{"formula": "ZnCd₄Se₅(112̄0)", "sg": "R3m", "case": "4.2 Å film", "xc": "HSE06", "surface energy [J/m²]": 0.24}